DFT results

MgCaO₂ (space group Pnma) | DFT-r2SCAN | modulus of rigidity 77 GPa | modulus of elasticity 193 GPa
ordered Ga₀.₅Al₀.₅Sb (space group P4̄m2) | an optimally tuned hybrid (PBE-based) | tuned short-range exact-exchange admixture 27.2 % | spread of the WF selected for tuning 3.92 Å²
Fe2AlB2 (space group Cmmm) | r²SCAN, with faces that a learned potential relaxed and DFT didn't | 5 nm particle formation energy from slabs optimized with a machine learning potential rather than DFT -0.142 eV/atom
CaO2 (space group I4/mcm), (112) surface | r²SCAN+rVV10 | ionization potential 3.76 eV